r2SCAN+rVV10 predicts that the (106) surface of AgZnInTe3 in I-42d has a surface energy of 0.4 J/m². DFT (r2SCAN) predicts that a β-Bi2Ti4O11(010) slab has a surface energy of 0.8 J/m². DFT (r2SCAN) gives a Cr3Si-type V3Ni(111) slab a surface energy of 2.8 J/m². r2SCAN+rVV10 predicts that the (111) facet of Ca-Bi compound CaBi2 in Cmcm (remark: perhaps lowered by a distortion) has a surface energy of 0.6 J/m². DFT (r2SCAN) gives the (11-20) facet of Nb-W-Mo compound Nb3W2Mo4 in P-3m1 a surface energy of 3.0 J/m². r2SCAN+rVV10 predicts that an In3AsSe6(01-1) slab in P-1 (remark: perhaps lowered by a distortion) has a surface energy of 0.3 J/m². DFT (r2SCAN) gives the (010) surface of Cs2SiSe4 in C2/m a surface energy of 0.1 J/m². r2SCAN+rVV10 predicts that the (001) facet of Ba5Nb2O9(O2) in C2/c (remark: may be polar) has a surface energy of 1.3 J/m². DFT (r2SCAN) predicts that a TeO3(11-20) slab in R-3c has a surface energy of 1.4 J/m². DFT (r2SCAN) gives the (130) surface of InTe2 in Cmcm a surface energy of 0.2 J/m². r2SCAN+rVV10 gives the (013) facet of Sc3CuSi2 (scandium copper silicide) in Pnma a surface energy of 1.5 J/m². DFT (r2SCAN) predicts that the (20-1) facet of YSc2O4 (yttrium scandium oxide) in Pm has a surface energy of 1.2 J/m².